First-principles data

We ran HSE06@PBE on Cs2PbO3 (Cmcm) (+3% biaxial strain in the (001) plane, other dimensions held) and found that its calculated smallest valence-to-conduction band gap at the same k-point is 2.771 eV.
We ran GFN1-xTB (tight binding) on orthorhombic W3MoSe8 (Pmm2) (-1.5% isotropic strain within the (010) plane) (remark: doubtful: it relaxed to a cell whose proportions differ from the given one's by over 8%) and found that its calculated smallest valence-to-conduction band gap at the same k-point is 1.292 eV.
We ran DFT-PBE on orthorhombic YScIn2N4 (Fmmm) (-1.5% strain applied along the [010] axis) and found that its calculated smallest valence-to-conduction band gap at the same k-point is 1.356 eV.
We ran PBE0@PBE on orthorhombic SnSiO4 (Pmma) (lattice parameters set to GeSiO4 values) and found that its calculated smallest valence-to-conduction band gap at the same k-point is 6.437 eV.